Computed values

| Formula | Space group | Case | Method | Result |
|---|---|---|---|---|
| monoclinic ordered Sr0.5Ca0.5IrO3 | No. 12 | superlattice, 2/2 stacking | PBEsol+SOC | magnetic moment per atom 0.01 Bohr magnetons per atom |
| MgCdTeSe | P4/mmm | 3 + 3 superlattice | HSE | calculated band gap 0.00 eV |